Calculated properties

formula & case & functional & remark & lower bound on log10 of the ratio of uptake rates, Ir(111) to SiO₂, at 250 °C & lower bound on log10 of the ratio of uptake rates, Ir(111) to SiO₂, at 350 °C & upper bound of log_10(r_Ir(111)/r_SiO₂), r = uptake rate, at 250 °C & upper bound of log_10(r_Ir(111)/r_SiO₂), r = uptake rate, at 350 °C \\
\hline
clean Ir(111) surface versus an a-SiO₂ surface with 4.1 OH groups per nm² & initial uptake of tricarbonyl(trimethylenemethane)ruthenium with no inhibitor, p_precursor = 10 Pa & transition-state theory on rev-vdW-DF2//r²SCAN+rVV10 (no better than guessing on published processes) & this method missed its lab check on sticking probabilities; first steps on ideal surfaces, not a film's selectivity; one patch of a glass that a learned potential made; the limits are for a further step that takes 1 s or no time; the reference surface relaxed to a lower form; the slab has a lower form; this approach missed its lab check on selectivity; uptake on Ir(111) may be too high & 7.9 & 7.5 & 10.3 & 11.6 \\